First-principles data

ωB97M-V//ωB97X-D3(BJ) predicts that the gas-phase dissociation RuCpMe(CO)2⁺ → RuCpMe(CO)⁺ + CO (remark: not checked against measurements) has a dissociation energy at 0 K of 1.46 eV. harmonic transition-state theory on RPBE//rev-vdW-DF2 gives MoO₂Cl₂(ads) → MoOCl₂(ads) + O(ads) on Mo(110) at a NH precoverage of 10.7 nm⁻² (simulation cell of 1.12 nm² in the surface plane) (remark: the layer rearranges into a higher form than its reference, and a lower one may exist; may be too fast, as any rise to the separated fragments isn't counted) a log10 of the forward rate constant in s⁻¹ (200 °C) of 4.7, a log10 of the forward rate constant in s⁻¹ (300 °C) of 6.2, a log10 of the forward rate constant in s⁻¹ (400 °C) of 7.2 and a log10 of the reaction probability per collision from the gas (300 °C, if the layer doesn't block it) of -8.9. DFT (PBEsol) predicts that antimony-site carbon in AlSb (space group F4̄3m) (defect charge of -1) has an on-site force constant of C (in any direction) of 12.8 eV/Å². LDA + Landauer transport predicts that Ti segregated at the fcc Cu Σ5 (310)[001] symmetric tilt GB (replacing Cu, 1.24 solute atoms per nm²) (remark: the same calculation in r2SCAN missed its lab check on pure metals' clean boundaries; may not be converged; its magnetic state is unsure) has a specific resistance added to the clean boundary's of 0.158 fΩ m², a specific resistance of 0.306 fΩ m², a mean electron reflection probability of 26.0 % and a Landauer conductance per area of 0.8498 ×10¹⁵ S/m². ωB97M-V//ωB97X-D3(BJ) predicts that the gas-phase ion-pair formation e⁻ + Si(SiMe3)F3 → Si(SiMe3)F2⁺ + F⁻ + e⁻ (remark: not checked against measurements) has a thermochemical threshold energy at 0 K of 10.09 eV. ωB97M-V//ωB97X-D3(BJ) predicts that the loss of H⁻ from HNO on gas-phase electron attachment to leave neutral NO (remark: not checked against measurements) has a thermochemical threshold energy at 0 K of 1.22 eV. optB88-vdW//rev-vdW-DF2 gives Al(CH₃)(ads) on IrAl(110), mixed Al–Ir termination (simulation cell of 1.02 nm² in the surface plane) (remark: not checked against measurements) a mean formation energy per adsorbate (8.8 per nm², against Al(s), CH4(g) and H2(g)) of -0.70 eV and a mean formation energy per adsorbate (9.8 per nm², against Al(s), CH4(g) and H2(g)) of -0.45 eV. r2SCAN+rVV10 predicts that a free-standing (001) film of 6 cation layers cut from brookite (Pbca) TiO2 (indexed on a 9.2 × 5.4 × 5.1 Å cell, with 2 NH3 taken up on each face per 50 Å² cell) (remark: not checked against measurements) has a mean bond length in cation layer 1 (counted from the surface, mean of both faces) of 1.912 Å, a mean bond length in cation layer 2 (counted from the surface, mean of both faces) of 1.937 Å and a mean bond length in cation layer 3 (counted from the surface, mean of both faces) of 1.942 Å. DD-r2SCAN predicts that silicon-site aluminum in zincblende CSi (lowest-energy configuration for each charge state) (remark: not checked against measurements) has an isotropic principal value of the elastic dipole (positive if it expands the crystal) (charge -1, Fermi level at the valence band top) of 5.6 eV. CCSD(T)//ωB97X-D3(BJ) predicts that the gas-phase dissociative electron attachment e⁻ + AlMe2Ph → AlMe2⁻ + Ph (remark: not checked against measurements) has a thermochemical threshold energy at 0 K of 3.10 eV. CCSD(T)//ωB97X-D3(BJ) predicts that the gas-phase electron–VBr₃ collision process yielding the VBr₂⁺ fragment ion, a neutral Br atom and 2 free electrons (remark: not checked against measurements; some of this molecule's thresholds have a large triples correction) has a thermochemical threshold energy at 0 K of 11.70 eV. RPBE//rev-vdW-DF2 predicts that TaCl₅ surface species on a TaSi₂(101̄2) slab with silicon termination (remark: the same calculation in rev-vdW-DF2 missed its lab check) has an adsorption energy (negative if bound) of -0.06 eV and a formation energy (against Ta(s), HCl(g) and H2(g)) of -3.80 eV.